r2SCAN+rVV10 run on Si(111) with H termination away from the reaction site, reaction SiH3Cl(g) → SiH3* + Cl* (dissociative adsorption) at two neighbouring top atoms (bare Si and bare Si), cell cross-section 1.15 nm² parallel to the surface (remark: not checked against measurements) finished: pre-reaction adsorption energy, negative when bound = -0.26 eV, E_rxn (product vs. separated reactants) = -2.60 eV
HSE06-D3(BJ)//r2SCAN+rVV10 run on alpha-cristobalite SiO2 (101) surface, single silanol coverage 4.9 /nm², reaction O-Hf(OMe)3* + H2O → O-Hf(OH)(OMe)2* + MeOH (co-reactant's ligand exchange; following O-H* + Hf(OMe)4 → O-Hf(OMe)3* + MeOH; the grafted Hf is bonded to one O and one OH of the surface), cell cross-section 1.63 nm² parallel to the surface (remark: not checked against measurements) finished: pre-reaction adsorption energy, negative when bound = -0.81 eV, reaction energy ΔE, separated reactants → separated products = 0.02 eV, reaction energy ΔE, separated reactants → adsorbed products (before desorption) = -0.69 eV, energy of desorption of the gaseous product = 0.71 eV